Simulation summary

Ag2 Ca8 Cu1 (space group #8) | DFT-r2SCAN | electrons per atom (filled shells, Cu 3d): 9.9 | band centre from the Fermi level (filled shells, Cu 3d): -2.90 eV | electrons per atom (filled shells, Ag 4d): 9.9 | band centre from the Fermi level (filled shells, Ag 4d): -5.11 eV
Co3 Cu3 S8 (space group #166) | DFT-r2SCAN | electrons per atom (filled shells, Cu 3d): 9.5 | band centre from the Fermi level (filled shells, Cu 3d): -3.11 eV | electrons per atom (filled shells, Co 3d): 7.6 | band centre from the Fermi level (filled shells, Co 3d): -2.00 eV | electrons per atom (filled shells, S 3p): 4.6 | band centre from the Fermi level (filled shells, S 3p): -3.97 eV
B1 Dy5 Ge3 (space group #193) | DFT-r2SCAN | electrons per atom (filled shells, Dy 5d): 2.0 | band centre from the Fermi level (filled shells, Dy 5d): -2.09 eV | electrons per atom (filled shells, Ge 4s): 1.4 | band centre from the Fermi level (filled shells, Ge 4s): -8.15 eV | electrons per atom (filled shells, Ge 4p): 3.1 | band centre from the Fermi level (filled shells, Ge 4p): -1.92 eV
La2 Nb2 O5 Se2 (space group #139) | DFT-r2SCAN | electrons per atom (filled shells, O 2p): 4.8 | band centre from the Fermi level (filled shells, O 2p): -5.84 eV | electrons per atom (filled shells, Se 4p): 4.6 | band centre from the Fermi level (filled shells, Se 4p): -3.57 eV
Ca1 O8 Pa1 V2 (space group #119) | DFT-r2SCAN | electrons per atom (filled shells, O 2p): 4.8 | band centre from the Fermi level (filled shells, O 2p): -5.12 eV
Pt5 Rh1 Zr2 (space group #55) | DFT-r2SCAN | electrons per atom (filled shells, Zr 4d): 2.9 | band centre from the Fermi level (filled shells, Zr 4d): -3.64 eV | electrons per atom (filled shells, Rh 4d): 8.3 | band centre from the Fermi level (filled shells, Rh 4d): -2.53 eV | electrons per atom (filled shells, Pt 5d): 8.9 | band centre from the Fermi level (filled shells, Pt 5d): -3.68 eV
CaFeRhC2 (space group I-4m2) | DFT-r2SCAN | electrons per atom (filled shells, Fe 3d): 6.7 | band centre from the Fermi level (filled shells, Fe 3d): -2.44 eV | electrons per atom (filled shells, Rh 4d): 7.7 | band centre from the Fermi level (filled shells, Rh 4d): -4.36 eV | electrons per atom (filled shells, C 2p): 3.4 | band centre from the Fermi level (filled shells, C 2p): -4.57 eV
Li1 O4 Ru1 Sn1 (space group #74) | DFT-r2SCAN | electrons per atom (filled shells, O 2p): 5.0 | band centre from the Fermi level (filled shells, O 2p): -4.66 eV
nickel monogermanide (space group #194) | DFT-r2SCAN | electrons per atom (filled shells, Ni 3d): 8.8 | band centre from the Fermi level (filled shells, Ni 3d): -2.42 eV | electrons per atom (filled shells, Ge 4s): 1.5 | band centre from the Fermi level (filled shells, Ge 4s): -8.86 eV | electrons per atom (filled shells, Ge 4p): 2.8 | band centre from the Fermi level (filled shells, Ge 4p): -3.71 eV
La2Mg16In (space group R3m) | DFT-r2SCAN | electrons per atom (filled shells, La 5d): 3.0 | band centre from the Fermi level (filled shells, La 5d): -1.27 eV | electrons per atom (filled shells, La 4f): 0.1 | band centre from the Fermi level (filled shells, La 4f): -0.84 eV | electrons per atom (filled shells, In 5s): 1.6 | band centre from the Fermi level (filled shells, In 5s): -5.56 eV
Co1 Mn1 Si2 Y2 (space group #115) | DFT-r2SCAN | electrons per atom (filled shells, Si 3p): 3.3 | band centre from the Fermi level (filled shells, Si 3p): -2.94 eV
Al6 Ge4 La2 Pt1 (space group #166) | DFT-r2SCAN | electrons per atom (filled shells, Al 3p): 1.9 | band centre from the Fermi level (filled shells, Al 3p): -4.36 eV | electrons per atom (filled shells, Ge 4s): 1.3 | band centre from the Fermi level (filled shells, Ge 4s): -9.06 eV | electrons per atom (filled shells, Ge 4p): 3.1 | band centre from the Fermi level (filled shells, Ge 4p): -3.13 eV